DFT-r2SCAN predicts that monoclinic ordered Cd0.75Hg0.25S0.25Te0.5Se0.25 in Cm has a lattice constant a of 8.909 Å, a lattice constant b of 8.919 Å and a lattice constant c of 6.261 Å.
DFT (LDA) predicts that Ga substituting for Al (GaAl) (site 5 of 8) in orthorhombic Ti3MoAl8 in Imm2 (with 12.5% gallium) has a density of states within about 0.4 eV of the Fermi level of 0.549 states/eV per atom.
DFT-PBEsol gives tetragonal CoAg2Cu in P4mm a net magnetic moment of 0.43 μB per atom.
DFT (LDA) gives rhombohedral PdPtTe2 in R3m a density of states within about 0.4 eV of the Fermi level of 0.492 states/eV per atom.
DFT-PBEsol predicts that a neutral Zr vacancy (site 1 of 2) in HfZr3N4 in Imm2 (32-atom cell) has a density of states within about 0.4 eV of the Fermi level of 0.270 states/eV per atom.
HSE06@PBE predicts that the (11-20) hexagonal RbLiO surface in P63/mmc (film 5.1 angstroms in thickness) has a theoretical smallest direct gap of 2.666 eV.
DFT-r2SCAN gives monoclinic ordered W0.6Mo0.4N in Cm a lattice constant a of 7.564 Å, a lattice constant b of 2.859 Å, a lattice constant c of 9.958 Å and a β of the conventional cell of 109.3 °.
DFT-r2SCAN predicts that the (11-20) rhombohedral Ca2N surface in R-3m (film 5.3 angstroms in thickness) has a mean distance to the nearest neighbour of 2.247 Å, a distance between the film's outermost nuclei of 3.499 Å and a shortest distance between two atoms of 2.192 Å.